Computed values

| formula | symmetry | case | theory | result | experiment |
|---|---|---|---|---|---|
| HgZnS2 | P63mc | at 1.5 GPa | r2SCAN | lattice constant a 3.941 Å; lattice constant c 26.37 Å; density 6.184 g/cm³; mean distance to the nearest neighbour 2.371 Å; shortest distance from S to its first shell of neighbours 2.298 Å; longest distance from S to its first shell of neighbours 2.526 Å | - |
| AlVN2H | P-6m2 | -1% biaxial strain in the (0001) plane | PBEsol | lattice constant a 2.879 Å; lattice constant c 6.013 Å; density 4.114 g/cm³; mean distance to the nearest neighbour 1.813 Å; shortest distance from V to its first shell of neighbours 2.019 Å; longest distance from V to its first shell of neighbours 2.019 Å | - |
| ZnNiLa2Sb4 | P-4m2 | (110) plane strained biaxially by -1.6% | PBEsol | lattice constant a 4.312 Å; lattice constant c 10.16 Å; density 7.816 g/cm³; mean distance to the nearest neighbour 2.867 Å; shortest distance from Ni to its first shell of neighbours 2.648 Å; longest distance from Ni to its first shell of neighbours 2.648 Å | - |
| InTe | I4/mcm | - | PBEsol | lattice constant a 8.311 Å; lattice constant c 7.067 Å; density 6.598 g/cm³; mean distance to the nearest neighbour 3.001 Å; shortest distance from In to another atom 2.833 Å | a = 8.437, c = 7.139 Å (TlSe type, tetragonal), density = 6.29 g/cm³ (298 K) |